Calculated properties

When the reaction Si* + 2 BBr3(g) → [2 B in Si's place, with 2 Br adsorbed]* + SiBr4(g) at a top Si atom (originally bonded to 4 O) on amorphous SiO2 with a free OH coverage of 1.4 per nm² (1.45 nm^2 surface supercell) is calculated with ωB97M-V//r²SCAN+rVV10 (remark: not checked against measurements; a state may be metastable; another Si also takes a fifth neighbour, which the equation doesn't show; one patch of a glass that a learned potential made; the site is in a strained three-membered ring; the surface is metastable, as it has a lower form), the reaction energy of the conversion is -3.51 eV.
When the reaction La* + SiF4(g) → [1 Si in La's place, with 1 F adsorbed]* + LaF3(g) at a top La atom (originally bonded to 6 O) on pristine (0001) facet of h-La2O3 (1.20 nm^2 surface supercell) is calculated with rev-vdW-DF2//r²SCAN+rVV10 (remark: not checked against measurements), the reaction energy of the conversion is 0.60 eV.
We ran ωB97M-V//r²SCAN+rVV10 on the reaction Y* + TiF4(g) → [1 Ti in Y's place, with 1 F adsorbed]* + YF3(g) at a top Y atom (originally bonded to 5 O) on bare bixbyite-type Y2O3(111) (1.94 nm^2 surface supercell) (remark: not checked against measurements) and found that its reaction energy of the conversion is -0.60 eV.
We ran HSE06-D3(BJ)//r²SCAN+rVV10 on the reaction Cu* + MoF6(g) → [1 Mo in Cu's place, with 5 F adsorbed]* + CuF(g) at a top Cu atom (originally bonded to 1 O) on clean Cu2O(111) slab (1.24 nm^2 surface supercell) (remark: not checked against measurements; another spin state is close in energy; its electronic state is in doubt; the new atom lies far from the old one's site) and found that its reaction energy of the conversion is 1.65 eV.